ZnGa2O4 (I41/amd), Cr substituting for Zn, 1 in 4
functional: r²SCAN
remark: doubtful: two programs disagree under PBEsol
largest spin moment on one atom: 3.632 μB

tetragonal Ce₂InPd₂ (P4/mbm)
functional: r²SCAN
largest spin moment on one atom: 0.819 μB

orthorhombic CoIn₂ (100) surface (Fddd), 6.4 Å thick layer
functional: HSE06
largest spin moment on one atom: 1.895 μB

Br₃ClO₈U₄, 2D form
functional: HSE06
largest spin moment on one atom: 1.057 μB

Ba2FeNbO6 (Fm-3m)
functional: N12
remark: not the ground state
largest spin moment on one atom: 3.865 μB

NdP (Fm-3m), (001) surface, 8.7 Å film
functional: PBEsol+D3
largest spin moment on one atom: 3.150 μB

double perovskite In₂MnNiO₆ (010) surface, 10.6 Å thick layer
functional: r²SCAN
largest spin moment on one atom: 2.762 μB

rhombohedral AuFeO₆Sr₂ (R-3)
functional: HSE06
remark: not the ground state
largest spin moment on one atom: 4.057 μB

ilmenite nickel titanate
functional: LDA
remark: not the ground state
largest spin moment on one atom: 1.485 μB
experimental value: ordered moment 2.3 μB (for Ni, neutron diffraction)

Ti4CrC2N3 (R3m)
functional: HSE06
largest spin moment on one atom: 2.519 μB

tetragonal INpO (P4/nmm), 2D form, 3-layer slab
functional: r2SCAN+D3(BJ)
largest spin moment on one atom: 3.359 μB

Mg2Fe3P (R-3m), neutral Mg-on-Fe antisite, 24-atom cell
functional: HSEsol
remark: not the ground state
largest spin moment on one atom: 2.821 μB

tetragonal Cl₅Cs₂FIr (100) surface (I4mm), 10.7 Å thick layer
functional: r²SCAN
largest spin moment on one atom: 0.569 μB

triclinic BiMg₆O₃₀Ti₁₁ (P1)
functional: optB86b-vdW
largest spin moment on one atom: 0.163 μB

monoclinic MnO₄Pd (P2₁/c)
functional: r²SCAN
largest spin moment on one atom: 2.519 μB

Fe2P2O7 (C2/m), (010) surface, 4.0 Å film
functional: optB88-vdW
largest spin moment on one atom: 3.609 μB

tetragonal AsCsMn (P4/nmm)
functional: LDA
largest spin moment on one atom: 3.154 μB

tetragonal potassium manganese chloride (P4/mbm)
functional: BLYP
remark: not the ground state
largest spin moment on one atom: 4.568 μB
experimental value: KMnCl3 (orthorhombic, Pnma): ordered moment 3.78 μB (for Mn, 1.4 K)

CuGeO3 (P21/c), (010) surface, 6.8 Å film
functional: LDA
largest spin moment on one atom: 0.000 μB

infinite-layer CuO₂Sr (P4/mmm), molybdenum on the strontium site, site fraction 1/8
functional: HSE06
remark: doubtful: differences from other cells or methods may come from unequal k-meshes, smearings or other settings
largest spin moment on one atom: 1.342 μB

tetragonal FeGeK₂Te₄ (I-42m)
functional: r2SCAN+rVV10
largest spin moment on one atom: 3.513 μB

orthorhombic H₂O₄U (Cmce), plutonium on the uranium site, site fraction 1/8
functional: PBEsol
remark: doubtful
largest spin moment on one atom: 1.645 μB

monoclinic F₅Li₂Mn (C2/c)
functional: PBEsol
largest spin moment on one atom: 3.312 μB

tetragonal AgCo₂Cu (100) surface (I4/mmm), 5.3 Å thick layer
functional: vdW-DF
largest spin moment on one atom: 1.853 μB